Compound & Case & Functional & Remark & Transition level above valence band (+3/+2) [eV] & Transition level below conduction band (+3/+2) [eV] \\
\hline
bixbyite indium oxide & carbon at the oxygen position, total spin moment of 1 μB in the +3 charge state and 0 μB in the +2 charge state & HISS & it has rearranged away from the named sites; a lower state was found; one charge is never the lowest (negative U); this method missed its lab check & 2.05 & 1.49 \\